Q: What does MACE-MPA-0 (machine-learned potential) give for InPd4NiSn2 intermetallic (Amm2)?
A: The B0 is 116 GPa.

Q: What does PET-OMat-S (machine-learned potential) give for TaPt intermetallic (Pmma)?
A: The B0 is 233 GPa.

Q: What does PET-OMat-S (machine-learned potential) give for Ni3ZnAg2Cu9 (Cm)?
A: The B0 is 139 GPa.

Q: What does DFT (PBEsol) give for Sc4PdAu2Ga (R-3m)?
A: The B0 is 110 GPa.